clean SrO-terminated (001) surface of tetragonal SrTiO$_3$, etch step SF6(g) → 2 F (each on 2 Sr) + SF4 (on 1 Sr), where the SF4 is held only through its F, with no bond from its S to the surface (SF6 breaking its S-F bond), surface area of 1.21 nm² per cell by r²SCAN+rVV10 -> Bader charge of the reacting Sr atom at the transition state 1.64 e, Bader charge of the reacting O atom at the transition state -1.31 e, Bader charge of the reacting S atom at the transition state 3.18 e, Bader charge of the reacting F atom at the transition state -0.58 e